Relaxed structures from a DFT study of the reaction O-H* + InMe3 → O-InMe2* + CH4 (first ligand exchange) on AlN(10-10), with one OH on each top Al and one H on each top N

They can include metastable forms and reference structures, such as a clean host or a free molecule. Learned potentials proposed many of the starting structures, and made any amorphous part.

A slab (Al48C3H33InN48O12), relaxed in r2SCAN+rVV10 with the first 66 atoms held:
145
Lattice="10.556 0 0 -4.6852 8.7729 0 0 0 30" pbc="T T F"
H 3.759 1.331 6
H 6.495 2.793 6.001
H -1.322 4.256 6
H 1.415 5.717 6.001
H 4.154 7.18 6
H -3.665 8.642 6.001
O 1.744 0.235 6.521
O 4.482 1.697 6.521
O 7.219 3.159 6.521
O -0.599 4.622 6.521
O 2.139 6.083 6.521
O 4.877 7.546 6.521
H 8.129 1.276 7.295
H 0.311 2.738 7.295
H 3.049 4.2 7.295
H 5.787 5.662 7.295
H -2.032 7.125 7.295
H 0.706 8.587 7.295
Al 1.382 0.71 8.15
N 8.305 0.917 8.241
Al 4.12 2.172 8.15
N 0.487 2.38 8.241
Al 6.857 3.634 8.15
N 3.225 3.842 8.241
Al -0.961 5.096 8.15
N 5.963 5.304 8.241
Al 1.777 6.558 8.15
N -1.856 6.766 8.241
Al 4.515 8.021 8.15
N 0.882 8.228 8.241
Al 6.636 0.75 9.088
N 3.014 0.944 9.072
Al -1.182 2.212 9.088
N 5.751 2.406 9.072
Al 1.556 3.675 9.088
N 8.489 3.868 9.072
Al 4.293 5.137 9.088
N 0.671 5.33 9.072
Al -3.525 6.599 9.088
N 3.409 6.792 9.072
Al -0.787 8.061 9.088
N -4.409 8.254 9.072
Al 0 -0.001 10.861
N 6.924 0.212 10.868
Al 2.738 1.462 10.861
N -0.894 1.675 10.868
Al 5.475 2.924 10.861
N 1.844 3.137 10.868
Al -2.343 4.386 10.861
N 4.582 4.599 10.868
Al 0.395 5.848 10.861
N -3.237 6.061 10.868
Al 3.133 7.31 10.861
N -0.499 7.523 10.868
Al 5.278 0.001 11.768
N 1.645 0.212 11.762
Al 8.015 1.463 11.768
N 4.383 1.675 11.762
Al 0.197 2.925 11.768
N 7.121 3.137 11.762
Al 2.935 4.387 11.768
N -0.697 4.599 11.762
Al 5.673 5.849 11.768
N 2.041 6.061 11.762
Al -2.145 7.311 11.768
N 4.778 7.523 11.762
Al 1.371 0.732 13.553
N 8.295 0.944 13.553
Al 4.104 2.192 13.553
N 0.478 2.407 13.557
Al 6.844 3.656 13.551
N 3.209 3.866 13.557
Al -0.973 5.119 13.554
N 5.949 5.328 13.552
Al 1.762 6.579 13.553
N -1.864 6.795 13.561
Al 4.501 8.042 13.55
N 0.866 8.252 13.56
Al 6.648 0.732 14.448
N 5.752 2.404 14.448
Al 7.039 6.579 14.45
N 3.41 6.79 14.448
N -4.409 8.254 14.449
N 3.015 0.941 14.46
Al -1.169 2.194 14.453
Al 1.565 3.656 14.464
N -2.064 3.866 14.45
Al 4.303 5.116 14.452
N 0.67 5.334 14.462
Al -0.775 8.04 14.474
Al -0.01 0.019 16.229
N 6.93 0.214 16.228
Al 2.725 1.485 16.24
N -0.891 1.676 16.238
Al 5.464 2.945 16.228
Al -2.353 4.408 16.23
N 4.579 4.596 16.232
Al 0.386 5.865 16.247
N 7.314 6.057 16.226
Al 3.126 7.329 16.227
N 1.839 3.138 16.253
N -0.498 7.525 16.285
N 1.656 0.192 17.082
Al 8.031 1.446 17.143
N 4.399 1.649 17.084
N 7.137 3.111 17.073
N -0.686 4.576 17.089
N 2.06 6.037 17.085
N 4.796 7.494 17.073
Al 0.203 2.902 17.179
Al 2.952 4.361 17.169
Al 5.681 5.818 17.159
Al -2.165 7.284 17.169
Al 0.619 8.766 17.164
H 1.447 0.536 18.029
H 4.203 2.011 18.026
H 6.931 3.455 18.019
H -0.879 4.909 18.042
H 1.887 6.361 18.042
H 4.603 7.83 18.023
O 8.177 0.839 18.766
O 0.332 2.291 18.792
O 3.176 3.79 18.785
O 5.846 5.225 18.78
O -2.115 6.641 18.77
O 1.069 8.356 18.814
H 6.615 0 19.047
H 3.885 4.187 19.303
H 6.581 5.613 19.27
H 8.826 1.229 19.362
H 0.916 2.72 19.425
H -1.832 7.148 19.539
H 3.032 0.668 19.943
H 1.267 5.3 20.105
H -0.497 5.194 20.308
C 0.423 5.599 20.733
C 3.127 0.109 20.881
In 0.353 7.775 20.947
H -2.477 8.309 21.031
H 6.712 1.089 21.591
H 3.169 0.852 21.68
H 0.576 5.133 21.709
H 2.951 8.353 21.691
C 6.677 0.048 21.919
H 6.552 0.043 23.003

A slab (Al48C3H33InN48O12), relaxed in r2SCAN+rVV10 with the first 66 atoms held:
145
Lattice="10.556 0 0 -4.6852 8.7729 0 0 0 30" pbc="T T F"
H 3.759 1.331 6
H 6.495 2.793 6.001
H -1.322 4.256 6
H 1.415 5.717 6.001
H 4.154 7.18 6
H -3.665 8.642 6.001
O 1.744 0.235 6.521
O 4.482 1.697 6.521
O 7.219 3.159 6.521
O -0.599 4.622 6.521
O 2.139 6.083 6.521
O 4.877 7.546 6.521
H 8.129 1.276 7.295
H 0.311 2.738 7.295
H 3.049 4.2 7.295
H 5.787 5.662 7.295
H -2.032 7.125 7.295
H 0.706 8.587 7.295
Al 1.382 0.71 8.15
N 8.305 0.917 8.241
Al 4.12 2.172 8.15
N 0.487 2.38 8.241
Al 6.857 3.634 8.15
N 3.225 3.842 8.241
Al -0.961 5.096 8.15
N 5.963 5.304 8.241
Al 1.777 6.558 8.15
N -1.856 6.766 8.241
Al 4.515 8.021 8.15
N 0.882 8.228 8.241
Al 6.636 0.75 9.088
N 3.014 0.944 9.072
Al -1.182 2.212 9.088
N 5.751 2.406 9.072
Al 1.556 3.675 9.088
N 8.489 3.868 9.072
Al 4.293 5.137 9.088
N 0.671 5.33 9.072
Al -3.525 6.599 9.088
N 3.409 6.792 9.072
Al -0.787 8.061 9.088
N -4.409 8.254 9.072
Al 0 -0.001 10.861
N 6.924 0.212 10.868
Al 2.738 1.462 10.861
N -0.894 1.675 10.868
Al 5.475 2.924 10.861
N 1.844 3.137 10.868
Al -2.343 4.386 10.861
N 4.582 4.599 10.868
Al 0.395 5.848 10.861
N -3.237 6.061 10.868
Al 3.133 7.31 10.861
N -0.499 7.523 10.868
Al 5.278 0.001 11.768
N 1.645 0.212 11.762
Al 8.015 1.463 11.768
N 4.383 1.675 11.762
Al 0.197 2.925 11.768
N 7.121 3.137 11.762
Al 2.935 4.387 11.768
N -0.697 4.599 11.762
Al 5.673 5.849 11.768
N 2.041 6.061 11.762
Al -2.145 7.311 11.768
N 4.778 7.523 11.762
Al 1.764 6.58 13.55
Al 1.367 0.73 13.553
N 8.296 0.945 13.557
Al 4.107 2.194 13.551
N 0.471 2.403 13.557
Al 6.845 3.657 13.554
N 3.212 3.866 13.552
Al -0.976 5.117 13.553
N 5.954 5.332 13.561
N -1.872 6.79 13.561
Al 4.504 8.042 13.553
N 0.872 8.255 13.553
N 3.014 0.942 14.448
N 0.672 5.328 14.447
N 3.409 6.792 14.448
Al -0.775 8.043 14.448
Al 6.649 0.732 14.453
Al -1.173 2.194 14.465
N 5.754 2.404 14.451
Al 1.566 3.653 14.452
N -2.068 3.871 14.462
Al 4.302 5.116 14.45
Al -3.513 6.578 14.474
N -4.407 8.252 14.46
Al -0.013 0.023 16.24
N 6.927 0.214 16.238
Al 2.726 1.482 16.228
Al 5.466 2.947 16.231
N 1.841 3.134 16.232
Al -2.352 4.402 16.248
N 4.576 4.596 16.228
Al 0.388 5.867 16.225
Al 3.123 7.331 16.228
N -0.494 7.525 16.228
N 9.657 1.676 16.254
N -3.237 6.062 16.285
N 1.661 0.185 17.084
N 4.399 1.649 17.073
N 7.132 3.114 17.091
N -0.676 4.575 17.082
N 2.058 6.033 17.072
N 4.789 7.504 17.082
Al 0.608 8.757 17.143
Al 8.02 1.438 17.179
Al 0.215 2.898 17.17
Al 2.943 4.356 17.159
Al 5.653 5.824 17.171
Al -2.118 7.302 17.165
H 1.465 0.551 18.025
H 4.194 1.992 18.019
H 6.943 3.445 18.045
H -0.847 4.903 18.039
H 1.864 6.368 18.022
H 4.579 7.85 18.027
O 8.144 0.819 18.79
O 0.442 2.322 18.783
O 3.11 3.767 18.781
O 5.701 5.19 18.775
O -1.669 6.885 18.813
O 0.75 8.15 18.767
H -0.813 7.309 19.051
H 1.145 2.724 19.306
H 3.846 4.158 19.268
H 8.702 1.266 19.435
H 1.405 8.538 19.358
H 5.986 5.695 19.546
H -1.604 3.752 19.889
H 6.208 7.939 20.038
H 7.239 3.659 20.359
C 8.219 4.041 20.647
In -2.346 6.211 20.935
C 6.322 7.352 20.956
H 5.401 6.787 21.121
H 8.518 3.547 21.574
H 0.294 6.708 21.576
H -0.615 8.227 21.663
H -4.154 8.071 21.773
C -0.645 7.162 21.9
H -0.707 7.061 22.985

A slab (Al48C3H33InN48O12), relaxed in r2SCAN+rVV10 with the first 66 atoms held:
145
Lattice="10.556 0 0 -4.6852 8.7729 0 0 0 30" pbc="T T F"
H 3.759 1.331 6
H 6.495 2.793 6.001
H -1.322 4.256 6
H 1.415 5.717 6.001
H 4.154 7.18 6
H -3.665 8.642 6.001
O 1.744 0.235 6.521
O 4.482 1.697 6.521
O 7.219 3.159 6.521
O -0.599 4.622 6.521
O 2.139 6.083 6.521
O 4.877 7.546 6.521
H 8.129 1.276 7.295
H 0.311 2.738 7.295
H 3.049 4.2 7.295
H 5.787 5.662 7.295
H -2.032 7.125 7.295
H 0.706 8.587 7.295
Al 1.382 0.71 8.15
N 8.305 0.917 8.241
Al 4.12 2.172 8.15
N 0.487 2.38 8.241
Al 6.857 3.634 8.15
N 3.225 3.842 8.241
Al -0.961 5.096 8.15
N 5.963 5.304 8.241
Al 1.777 6.558 8.15
N -1.856 6.766 8.241
Al 4.515 8.021 8.15
N 0.882 8.228 8.241
Al 6.636 0.75 9.088
N 3.014 0.944 9.072
Al -1.182 2.212 9.088
N 5.751 2.406 9.072
Al 1.556 3.675 9.088
N 8.489 3.868 9.072
Al 4.293 5.137 9.088
N 0.671 5.33 9.072
Al -3.525 6.599 9.088
N 3.409 6.792 9.072
Al -0.787 8.061 9.088
N -4.409 8.254 9.072
Al 0 -0.001 10.861
N 6.924 0.212 10.868
Al 2.738 1.462 10.861
N -0.894 1.675 10.868
Al 5.475 2.924 10.861
N 1.844 3.137 10.868
Al -2.343 4.386 10.861
N 4.582 4.599 10.868
Al 0.395 5.848 10.861
N -3.237 6.061 10.868
Al 3.133 7.31 10.861
N -0.499 7.523 10.868
Al 5.278 0.001 11.768
N 1.645 0.212 11.762
Al 8.015 1.463 11.768
N 4.383 1.675 11.762
Al 0.197 2.925 11.768
N 7.121 3.137 11.762
Al 2.935 4.387 11.768
N -0.697 4.599 11.762
Al 5.673 5.849 11.768
N 2.041 6.061 11.762
Al -2.145 7.311 11.768
N 4.778 7.523 11.762
Al 1.37 0.733 13.555
N 8.294 0.943 13.553
Al 4.105 2.193 13.554
N 0.478 2.407 13.559
Al 6.843 3.656 13.551
N 3.209 3.866 13.559
Al -0.973 5.118 13.551
N 5.95 5.329 13.554
Al 1.763 6.579 13.552
N -1.866 6.794 13.558
Al 4.502 8.042 13.551
N 0.865 8.253 13.56
Al 6.648 0.733 14.45
N -2.065 3.866 14.448
N 3.411 6.791 14.447
N 3.014 0.945 14.465
Al -1.17 2.191 14.455
N 5.751 2.406 14.451
Al 1.567 3.655 14.468
Al 4.304 5.116 14.453
N 0.671 5.33 14.455
Al -3.514 6.581 14.451
Al -0.778 8.041 14.468
N -4.407 8.255 14.452
Al 10.546 0.017 16.234
N 6.926 0.218 16.227
N -0.891 1.671 16.239
Al 5.468 2.942 16.233
Al 8.201 4.407 16.224
N 4.583 4.595 16.236
Al 0.385 5.87 16.235
N -3.239 6.063 16.232
Al 3.118 7.334 16.225
Al 2.728 1.485 16.25
N 1.844 3.141 16.266
N -0.506 7.523 16.266
N 1.658 0.187 17.096
N 4.4 1.657 17.095
N 7.141 3.11 17.073
N -0.686 4.575 17.077
Al 5.682 5.826 17.149
N 2.053 6.04 17.073
N 4.788 7.493 17.075
Al 8.028 1.435 17.162
Al 0.197 2.9 17.17
Al 2.956 4.383 17.175
Al -2.142 7.286 17.172
Al 0.614 8.757 17.165
H 1.46 0.524 18.045
H 6.968 3.458 18.023
H -0.882 4.913 18.025
H 1.852 6.415 18.01
H 4.59 7.84 18.022
H 4.231 1.987 18.053
O 8.213 0.856 18.785
O 0.297 2.293 18.792
O 3.381 3.961 18.801
O 6.129 5.378 18.767
O -1.993 6.691 18.815
O 0.892 8.165 18.755
H -2.807 6.221 19.092
H 8.926 1.257 19.295
H 1.562 8.595 19.298
H 5.465 5.027 19.367
H 0.706 2.779 19.511
H 2.829 4.223 19.544
H 0.72 5.063 19.501
H 3.408 0.629 20.398
C 0.845 5.487 20.503
H 1.774 6.06 20.525
In -0.914 6.764 20.907
H 0.904 4.667 21.225
C 3.828 0.129 21.276
H 7.926 4.6 21.302
H 4.84 0.506 21.42
H 7.018 6.1 21.55
C -2.582 5.603 21.733
H 3.226 0.402 22.143
H -2.469 5.495 22.814

A slab (Al48C3H33InN48O12), relaxed in r2SCAN+rVV10 with the first 66 atoms held:
145
Lattice="10.556 0 0 -4.6852 8.7729 0 0 0 30" pbc="T T F"
H 3.759 1.331 6
H 6.495 2.793 6.001
H -1.322 4.256 6
H 1.415 5.717 6.001
H 4.154 7.18 6
H -3.665 8.642 6.001
O 1.744 0.235 6.521
O 4.482 1.697 6.521
O 7.219 3.159 6.521
O -0.599 4.622 6.521
O 2.139 6.083 6.521
O 4.877 7.546 6.521
H 8.129 1.276 7.295
H 0.311 2.738 7.295
H 3.048 4.2 7.295
H 5.787 5.662 7.295
H -2.032 7.125 7.295
H 0.706 8.587 7.295
Al 1.382 0.71 8.15
N 8.305 0.917 8.241
Al 4.12 2.172 8.15
N 0.487 2.38 8.241
Al 6.857 3.634 8.15
N 3.225 3.842 8.241
Al -0.961 5.096 8.15
N 5.963 5.304 8.241
Al 1.777 6.558 8.15
N -1.856 6.766 8.241
Al 4.515 8.02 8.15
N 0.882 8.228 8.241
Al 6.636 0.75 9.088
N 3.014 0.944 9.072
Al -1.182 2.212 9.088
N 5.751 2.406 9.072
Al 1.556 3.675 9.088
N 8.489 3.868 9.072
Al 4.293 5.137 9.088
N 0.671 5.33 9.072
Al -3.525 6.599 9.088
N 3.409 6.792 9.072
Al -0.787 8.061 9.088
N -4.409 8.254 9.072
N 6.924 0.212 10.868
Al 2.738 1.462 10.861
N -0.894 1.675 10.868
Al 5.475 2.924 10.861
N 1.844 3.137 10.868
Al -2.343 4.386 10.861
N 4.582 4.599 10.868
Al 0.395 5.848 10.861
N -3.237 6.061 10.868
Al 3.133 7.31 10.861
N -0.499 7.523 10.868
Al -4.685 8.772 10.861
Al 5.278 0 11.768
N 1.645 0.212 11.762
Al 8.015 1.463 11.768
N 4.383 1.674 11.762
Al 0.197 2.925 11.768
N 7.121 3.137 11.762
Al 2.935 4.387 11.768
N -0.697 4.599 11.762
Al 5.673 5.849 11.768
N 2.041 6.061 11.762
Al -2.145 7.311 11.768
N 4.778 7.523 11.762
Al 1.366 0.73 13.553
N 8.296 0.945 13.557
Al 4.107 2.194 13.551
N 0.471 2.404 13.557
Al 6.845 3.656 13.554
N 3.212 3.866 13.552
Al -0.976 5.117 13.553
N 5.954 5.332 13.561
Al 1.764 6.58 13.551
N -1.872 6.79 13.561
Al 4.503 8.042 13.553
N 0.871 8.254 13.554
N 3.014 0.942 14.448
N 0.672 5.328 14.448
N 3.41 6.792 14.449
Al -0.775 8.043 14.449
Al 6.649 0.732 14.454
Al -1.173 2.194 14.464
N 5.754 2.404 14.451
Al 1.566 3.654 14.451
N -2.068 3.871 14.462
Al 4.302 5.117 14.45
Al -3.513 6.578 14.474
N -4.408 8.252 14.46
Al -0.013 0.023 16.24
N 6.927 0.213 16.239
Al 2.726 1.482 16.228
Al 5.465 2.947 16.23
N 1.842 3.134 16.231
Al -2.352 4.403 16.247
N 4.577 4.596 16.228
Al 0.388 5.867 16.227
Al 3.123 7.33 16.229
N -0.494 7.524 16.229
N 9.657 1.676 16.254
N -3.237 6.062 16.284
N 1.661 0.186 17.084
N 4.399 1.649 17.073
N 7.132 3.114 17.088
N -0.677 4.574 17.084
N 2.059 6.032 17.073
N 4.789 7.504 17.083
Al 0.608 8.757 17.144
Al 8.02 1.439 17.179
Al 0.215 2.898 17.169
Al 2.943 4.356 17.159
Al 5.654 5.824 17.171
Al -2.12 7.303 17.165
H 1.465 0.551 18.025
H 4.194 1.993 18.019
H 6.94 3.447 18.041
H -0.85 4.898 18.041
H 1.865 6.367 18.023
H 4.58 7.85 18.028
O 8.147 0.825 18.791
O 0.449 2.327 18.783
O 3.11 3.764 18.78
O 5.707 5.187 18.774
O -1.678 6.887 18.815
O 0.748 8.148 18.767
H -0.822 7.31 19.053
H 1.16 2.728 19.296
H 3.843 4.155 19.272
H 8.703 1.276 19.435
H 1.395 8.536 19.366
H 5.993 5.689 19.546
H -1.466 3.741 20.015
H 6.185 7.938 20.119
H 7.326 3.664 20.256
C 8.264 4.042 20.666
In -2.332 6.211 20.945
C 6.309 7.307 21.006
H 5.401 6.712 21.134
H 8.43 3.551 21.629
H 0.303 6.765 21.556
H -0.635 8.266 21.637
C -0.64 7.203 21.886
H -4.193 7.983 21.862
H -0.689 7.113 22.972

A slab (Al48H24N48O12), relaxed in r2SCAN+rVV10 with the first 66 atoms held:
132
Lattice="10.556 0 0 -4.6852 8.7729 0 0 0 30" pbc="T T F"
H 3.759 1.331 6
H 6.495 2.793 6.001
H -1.322 4.256 6
H 1.415 5.717 6.001
H 4.154 7.18 6
H -3.665 8.642 6.001
O 1.744 0.235 6.521
O 4.482 1.697 6.521
O 7.219 3.159 6.521
O -0.599 4.622 6.521
O 2.139 6.083 6.521
O 4.877 7.546 6.521
H 8.129 1.276 7.295
H 0.311 2.738 7.295
H 3.048 4.2 7.295
H 5.787 5.662 7.295
H -2.032 7.125 7.295
H 0.706 8.587 7.295
Al 1.382 0.71 8.15
N 8.305 0.917 8.241
Al 4.12 2.172 8.15
N 0.487 2.38 8.241
Al 6.857 3.634 8.15
N 3.225 3.842 8.241
Al -0.961 5.096 8.15
N 5.963 5.304 8.241
Al 1.777 6.558 8.15
N -1.856 6.766 8.241
Al 4.515 8.02 8.15
N 0.882 8.228 8.241
Al 6.636 0.75 9.088
N 3.014 0.944 9.072
Al -1.182 2.212 9.088
N 5.751 2.406 9.072
Al 1.556 3.675 9.088
N 8.489 3.868 9.072
Al 4.293 5.137 9.088
N 0.671 5.33 9.072
Al -3.525 6.599 9.088
N 3.409 6.792 9.072
Al -0.787 8.061 9.088
N -4.409 8.254 9.072
N 6.924 0.212 10.868
Al 2.738 1.462 10.861
N -0.894 1.675 10.868
Al 5.475 2.924 10.861
N 1.844 3.137 10.868
Al -2.343 4.386 10.861
N 4.582 4.599 10.868
Al 0.395 5.848 10.861
N -3.237 6.061 10.868
Al 3.133 7.31 10.861
N -0.499 7.523 10.868
Al -4.685 8.772 10.861
Al 5.278 0 11.768
N 1.645 0.212 11.762
Al 8.015 1.463 11.768
N 4.383 1.674 11.762
Al 0.197 2.925 11.768
N 7.121 3.137 11.762
Al 2.935 4.387 11.768
N -0.697 4.599 11.762
Al 5.673 5.849 11.768
N 2.041 6.061 11.762
Al -2.145 7.311 11.768
N 4.778 7.523 11.762
Al 1.37 0.731 13.554
N 8.294 0.944 13.554
Al 4.105 2.191 13.552
N 0.476 2.405 13.557
Al 6.844 3.656 13.551
N 3.211 3.866 13.555
Al -0.974 5.118 13.552
N 5.948 5.329 13.553
Al 1.763 6.58 13.553
N -1.867 6.793 13.56
Al 4.501 8.043 13.552
N 0.868 8.254 13.561
N 5.753 2.405 14.449
N -2.065 3.865 14.45
Al 6.649 0.733 14.454
N 3.016 0.941 14.456
Al -1.169 2.192 14.457
Al 1.567 3.655 14.458
Al 4.302 5.117 14.453
N 0.671 5.331 14.453
Al 7.038 6.58 14.452
N 3.411 6.793 14.453
Al -0.776 8.038 14.473
N 6.145 8.256 14.454
Al -0.006 0.019 16.236
N 6.936 0.223 16.238
Al 2.731 1.477 16.238
N -0.892 1.675 16.248
Al 5.461 2.943 16.226
N 1.846 3.134 16.244
Al -2.354 4.413 16.225
N 4.575 4.597 16.236
Al 0.383 5.866 16.236
N 7.305 6.059 16.23
Al 3.119 7.332 16.233
N -0.501 7.521 16.271
N 1.662 0.182 17.084
N 4.403 1.646 17.082
N 7.131 3.121 17.078
N -0.686 4.57 17.078
N 2.054 6.033 17.077
N 4.787 7.504 17.091
Al 8.027 1.458 17.158
Al 0.215 2.908 17.166
Al 2.948 4.366 17.164
Al 5.68 5.823 17.156
Al -2.145 7.273 17.186
Al 0.618 8.75 17.181
H 1.494 0.537 18.032
H 4.222 2.005 18.027
H 6.932 3.509 18.009
H -0.877 4.946 18.017
H 1.851 6.39 18.019
H 4.625 7.816 18.054
O 8.335 0.988 18.815
O 0.62 2.449 18.792
O 3.328 3.897 18.793
O 5.988 5.306 18.787
O -1.932 6.676 18.787
O 0.963 8.225 18.788
H -2.703 6.293 19.223
H 1.758 8.568 19.206
H -0.072 2.064 19.336
H 2.606 3.533 19.318
H 5.233 4.928 19.255
H 8.007 1.499 19.555

A slab (Al48C2H29InN48O12), relaxed in r2SCAN+rVV10 with the first 66 atoms held:
140
Lattice="10.556 0 0 -4.6852 8.7729 0 0 0 30" pbc="T T F"
H 3.759 1.331 6
H 6.495 2.793 6.001
H -1.322 4.256 6
H 1.415 5.717 6.001
H 4.154 7.18 6
H -3.665 8.642 6.001
O 1.744 0.235 6.521
O 4.482 1.697 6.521
O 7.219 3.159 6.521
O -0.599 4.622 6.521
O 2.139 6.083 6.521
O 4.877 7.546 6.521
H 8.129 1.276 7.295
H 0.311 2.738 7.295
H 3.049 4.2 7.295
H 5.787 5.662 7.295
H -2.032 7.125 7.295
H 0.706 8.587 7.295
Al 1.382 0.71 8.15
N 8.305 0.917 8.241
Al 4.12 2.172 8.15
N 0.487 2.38 8.241
Al 6.857 3.634 8.15
N 3.225 3.842 8.241
Al -0.961 5.096 8.15
N 5.963 5.304 8.241
Al 1.777 6.558 8.15
N -1.856 6.766 8.241
Al 4.515 8.021 8.15
N 0.882 8.228 8.241
Al 6.636 0.75 9.088
N 3.014 0.944 9.072
Al -1.182 2.212 9.088
N 5.751 2.406 9.072
Al 1.556 3.675 9.088
N 8.489 3.868 9.072
Al 4.293 5.137 9.088
N 0.671 5.33 9.072
Al -3.525 6.599 9.088
N 3.409 6.792 9.072
Al -0.787 8.061 9.088
N -4.409 8.254 9.072
Al 0 -0.001 10.861
N 6.924 0.212 10.868
Al 2.738 1.462 10.861
N -0.894 1.675 10.868
Al 5.475 2.924 10.861
N 1.844 3.137 10.868
Al -2.343 4.386 10.861
N 4.582 4.599 10.868
Al 0.395 5.848 10.861
N -3.237 6.061 10.868
Al 3.133 7.31 10.861
N -0.499 7.523 10.868
Al 5.278 0.001 11.768
N 1.645 0.212 11.762
Al 8.015 1.463 11.768
N 4.383 1.675 11.762
Al 0.197 2.925 11.768
N 7.121 3.137 11.762
Al 2.935 4.387 11.768
N -0.697 4.599 11.762
Al 5.673 5.849 11.768
N 2.041 6.061 11.762
Al -2.145 7.311 11.768
N 4.778 7.523 11.762
Al 1.368 0.732 13.552
N 8.294 0.944 13.558
Al 4.104 2.194 13.552
N 0.475 2.407 13.56
Al 6.845 3.658 13.552
N 3.211 3.868 13.56
Al -0.974 5.117 13.553
N 5.95 5.331 13.555
Al 1.762 6.58 13.552
N -1.867 6.793 13.556
Al 4.502 8.043 13.551
N 0.868 8.254 13.558
Al 6.647 0.733 14.45
N 3.013 0.944 14.455
Al -1.171 2.193 14.462
N 5.752 2.406 14.451
Al 1.565 3.655 14.463
N -2.065 3.866 14.452
Al 4.305 5.118 14.457
N 0.672 5.331 14.455
Al -3.513 6.583 14.455
N 3.409 6.792 14.451
Al -0.779 8.041 14.461
N -4.41 8.257 14.452
Al -0.006 0.019 16.235
N 6.924 0.214 16.238
Al 2.718 1.48 16.236
Al 5.465 2.951 16.228
Al -2.353 4.415 16.23
N 4.581 4.603 16.246
Al 0.379 5.869 16.235
N -3.238 6.065 16.23
Al 3.125 7.331 16.227
N 9.659 1.674 16.255
N 1.838 3.138 16.255
N -0.496 7.528 16.25
N 1.659 0.186 17.085
N 4.395 1.654 17.078
N 7.134 3.115 17.077
N -0.685 4.578 17.083
N 2.055 6.039 17.08
N 4.791 7.498 17.078
Al 0.6 8.763 17.133
Al 8.02 1.445 17.159
Al 0.199 2.908 17.183
Al 2.947 4.364 17.166
Al 5.694 5.829 17.163
Al -2.138 7.274 17.207
H 1.46 0.527 18.033
H 4.203 2.003 18.024
H 6.933 3.47 18.02
H -0.908 4.962 18.014
H 1.879 6.36 18.037
H 4.602 7.829 18.029
O 8.128 0.848 18.795
O 0.353 2.319 18.807
O 3.146 3.811 18.798
O 5.931 5.291 18.795
O -1.886 6.717 18.793
O 0.91 8.301 18.81
H 6.708 5.682 19.221
H 1.722 8.702 19.17
H 3.842 4.208 19.332
H 8.805 1.234 19.362
H 1.014 2.723 19.379
H 3.127 1.212 20.171
H 1.103 5.344 20.156
In -0.644 7.429 20.29
C 3.212 0.512 21.005
C 0.478 5.721 20.969
H -0.206 4.925 21.266
H 2.215 0.349 21.416
H 3.834 0.97 21.773
H 1.125 5.955 21.814
